Calculated properties

formula & case & method & remark & result \\
\hline
amorphous 2:3:1 indium-gallium-zinc oxide & O atom (bonded to 2 Ga and 1 Zn; 3.62 Å from the defect) at an O vacancy (charge 0; the missing O was bonded to 3 In; nearest metals In at 1.8 Å, In at 2.0 Å, In at 2.5 Å, Zn at 3.4 Å and Ga at 3.5 Å) & LAK on r2SCAN geometries & such values missed their lab check; a learned potential made the glass & ¹⁷O QCC (C_Q) 4.79 MHz \\
amorphous InGaZnO$_{4}$ generated with a cooling rate of 3 K/ps & O atom (bonded to 2 In, 1 Ga and 1 Zn; 3.90 Å from the defect) at an O vacancy with one H 2.1 Å away (charge -1; as H on metal; the missing O was bonded to 2 In, 1 Ga and 1 Zn; the metals nearest to the vacant site are In at 1.3 Å, In at 2.1 Å, Ga at 2.3 Å, Zn at 2.7 Å and Ga at 3.4 Å) & DFT (r2SCAN) & such values missed their lab check; a learned potential made the glass; metals trap two of the electrons, and in HSE06 such forms are almost never as stable as charge +1 & ¹⁷O QCC (C_Q) -3.31 MHz; asymmetry η$_{Q}$ of the quadrupole coupling tensor 0.63 \\
amorphous 3:2:1 indium-gallium-zinc oxide & O atom (bonded to 2 In, 1 Ga and 1 Zn at 1.86 to 2.48 Å), quenched structure 8, no defects & r2SCAN with semicore states & such values missed their lab check; a learned potential made the glass; the sign means little, as η is near 1 & ¹⁷O QCC (C_Q) 3.78 MHz \\
amorphous 5:1:6 indium-gallium-zinc oxide & O atom (bonded to 2 In and 1 Ga at 1.82 to 2.16 Å), quenched structure 7, no defects & r2SCAN with semicore states & such values missed their lab check; a learned potential made the glass & ¹⁷O QCC (C_Q) 5.67 MHz \\
a-InGaO (In:Ga = 1:2) & O atom (bonded to 2 Ga; to 3 Ga without the defect; 2.69 Å from the defect) at an O vacancy holding two H (charge 0; as two H on metals; the missing O was bonded to 3 Ga; nearest metals Ga at 1.9 Å, Ga at 2.3 Å, Ga at 2.7 Å, Ga at 3.0 Å and Ga at 3.3 Å) & LAK on r2SCAN geometries & such values missed their lab check; a learned potential made the glass; includes a lasting rearrangement of the glass; the sign means little, as η is near 1 & ¹⁷O QCC (C_Q) 3.90 MHz \\
a-GaZnO (Ga:Zn = 1:1) & O atom (bonded to 1 Ga and 3 Zn at 1.91 to 2.08 Å), quenched structure 7, no defects & LAK on r2SCAN geometries & such values missed their lab check; a learned potential made the glass & ¹⁷O QCC (C_Q) 1.57 MHz \\
amorphous 2:1:1 indium-gallium-zinc oxide & O atom (bonded to 2 In, 1 Ga and 1 Zn; 2.75 Å from the defect) at an O vacancy holding one H (charge -1; as H on metal; the missing O was bonded to 1 In, 2 Ga and 1 Zn; nearest metals Ga at 1.6 Å, Ga at 1.6 Å, Zn at 2.1 Å, In at 2.1 Å and In at 3.7 Å) & LAK on r2SCAN geometries & such values missed their lab check; a learned potential made the glass; it may ionize in a larger cell; metals trap two of the electrons, and in HSE06 such forms are almost never as stable as charge +1 & ¹⁷O QCC (C_Q) 2.23 MHz \\
amorphous 2:1:2 indium-gallium-zinc oxide & O atom (bonded to 2 In and 1 Ga at 1.84 to 2.15 Å), quenched structure 5, no defects & r2SCAN with semicore states & such values missed their lab check; a learned potential made the glass & ¹⁷O QCC (C_Q) 5.93 MHz \\
amorphous 3:1:1 indium-gallium-zinc oxide & O atom (bonded to 4 In; 3.89 Å from the defect) at an O vacancy (charge +2; the missing O was bonded to 4 In; nearest metals In at 2.2 Å, In at 2.4 Å, In at 2.5 Å, In at 2.8 Å and Zn at 3.3 Å) & DFT (r2SCAN) & such values missed their lab check; a learned potential made the glass; includes a lasting rearrangement of the glass & ¹⁷O QCC (C_Q) -2.67 MHz; asymmetry η$_{Q}$ of the quadrupole coupling tensor 0.78 \\
amorphous In-Ga-Zn oxide (In:Ga:Zn = 5:1:3) & O atom (bonded to 4 In; 2.89 Å from the defect) at an O vacancy (charge 0; the missing O was bonded to 2 In and 2 Zn; nearest metals Zn at 1.6 Å, Zn at 1.7 Å, In at 2.0 Å, In at 2.3 Å and Ga at 3.3 Å) & DFT (r2SCAN) & such values missed their lab check; a learned potential made the glass; the structure isn't a minimum in HSE06 & ¹⁷O QCC (C_Q) 3.10 MHz; asymmetry η$_{Q}$ of the quadrupole coupling tensor 0.78 \\
a-GaZnO (Ga:Zn = 5:1) & O atom (bonded to 3 Ga; 2.87 Å from the defect) at two interstitial H from a split H2 (charge 0; as one H on metal and a hydroxyl; the metals nearest to either H are Ga at 1.6 Å, Ga at 2.4 Å, Ga at 2.5 Å, Zn at 2.8 Å and Ga at 3.0 Å) & DFT (r2SCAN) & such values missed their lab check; a learned potential made the glass & ¹⁷O QCC (C_Q) 5.13 MHz; asymmetry η$_{Q}$ of the quadrupole coupling tensor 0.12 \\
a-InZnO (In:Zn = 1:2) & O atom (bonded to 2 In and 2 Zn at 1.93 to 2.35 Å), quenched structure 3, no defects & r2SCAN with semicore states & such values missed their lab check; a learned potential made the glass & ¹⁷O QCC (C_Q) 1.58 MHz \\
amorphous In-Ga oxide (In:Ga = 3:1) & O atom (bonded to 2 In and 1 Ga; 2.57 Å from the defect) (the higher in coupling of 2 such) at interstitial H (charge +1; as a hydroxyl; nearest metals In at 2.7 Å, In at 2.7 Å, In at 2.8 Å, Ga at 3.1 Å and In at 3.5 Å) & HSE06 on r2SCAN geometries & such values missed their lab check; a learned potential made the glass & ¹⁷O QCC (C_Q) 6.48 MHz \\
a-InGaO (In:Ga = 1:5) & O atom (bonded to 3 Ga; 2.56 Å from the defect) at an O vacancy holding one H (charge -1; as H on metal; the missing O was bonded to 4 Ga; nearest metals Ga at 1.4 Å, Ga at 1.8 Å, Ga at 2.3 Å, Ga at 2.5 Å and Ga at 3.3 Å) & DFT (r2SCAN) & such values missed their lab check; a learned potential made the glass; it may ionize in a larger cell; metals trap two of the electrons, and in HSE06 such forms are almost never as stable as charge +1; the sign means little, as η is near 1 & ¹⁷O QCC (C_Q) -4.71 MHz; asymmetry η$_{Q}$ of the quadrupole coupling tensor 0.90 \\
amorphous Ga-Zn oxide (Ga:Zn = 2:1) & O atom (bonded to 3 Ga at 1.84 to 1.95 Å) (the lower in coupling of 2 such), defect-free, quenched sample 4 & r2SCAN with semicore states & such values missed their lab check; a learned potential made the glass & ¹⁷O QCC (C_Q) 5.60 MHz \\
a-InZnO (In:Zn = 1:1) & O atom (bonded to 1 In and 2 Zn at 1.87 to 2.03 Å), quenched structure 5, no defects & LAK on r2SCAN geometries & such values missed their lab check; a learned potential made the glass & ¹⁷O QCC (C_Q) 4.16 MHz \\